Calculated properties

crystal  case  method  remark  solute energy at the most stable free-surface site on either side of the fracture, relative to interstitial solution in bulk Cu (negative = segregates) [eV]
C-doped Cu Σ5 (210)[001] symmetric tilt grain boundary (fcc)  0.86 nm² per solute atom  r²SCAN  not checked against measurements  -0.71